* bare a-HfO2, tricarbonyl(trimethylenemethane)ruthenium adsorbed on a full inhibitor layer of (dimethylamino)trimethylsilane (bound by SiMe3(NMe2) → SiC3H9* + C2H6N*; 0.8 per nm²), lateral cell area 1.19 nm², under 10 Pa of gas: transition-state theory on ωB97M-V//r2SCAN+rVV10 (remark: not checked against measurements; one patch of a glass that a learned potential made; with estimated vibrations) log10 of the equilibrium fractional coverage by the intact molecule at 250 °C, ignoring reactions -4.0
* clean tungsten (110) surface, SiH3(NSi2H6) adsorbed on a full inhibitor layer of aniline (bound by aniline → C6H6N* + ½ H2; 2.7 per nm²), lateral cell area 1.48 nm², under 10 Pa of gas: transition-state theory on rev-vdW-DF2//r2SCAN+rVV10 (remark: not checked against measurements; it binds more strongly between the inhibitors; with estimated vibrations) log10 of the equilibrium fractional coverage by the intact molecule at 250 °C, ignoring reactions -7.0
* clean (100) surface of TiN, (1,3-cyclohexadiene)(p-cymene)ruthenium adsorbed on a full inhibitor layer of acetic acid (bound by AcOH → C2H3O2* + ½ H2; 5.6 per nm²), less one molecule per cell,, lateral cell area 1.78 nm², under 10 Pa of gas: transition-state theory on optB88-vdW//r2SCAN+rVV10 (remark: not checked against measurements; with estimated vibrations) log10 of the equilibrium fractional coverage by the intact molecule at 250 °C, ignoring reactions -3.7
* clean copper (100) surface, MoCl5 adsorbed on a full inhibitor layer of aniline (bound by aniline → C6H6N* + ½ H2; 3.9 per nm²), less one molecule per cell,, lateral cell area 1.01 nm², under 10 Pa of gas: transition-state theory on rev-vdW-DF2//r2SCAN+rVV10 (remark: not checked against measurements; the inhibitors move aside, over an unknown barrier; with estimated vibrations) log10 of the equilibrium fractional coverage by the intact molecule at 400 °C, ignoring reactions 0.0
* amorphous SiO2 surface bearing 4.1 OH groups per nm², tricarbonyl(trimethylenemethane)ruthenium adsorbed on a full inhibitor layer of phenol (bound by phenol + OH* → C6H5O* + H2O; 4.1 per nm²), lateral cell area 1.45 nm², under 10 Pa of gas: transition-state theory on r2SCAN+rVV10 (remark: not checked against measurements; one patch of a glass that a learned potential made; the slab has a lower form; with estimated vibrations) log10 of the equilibrium fractional coverage by the intact molecule at 250 °C, ignoring reactions -9.2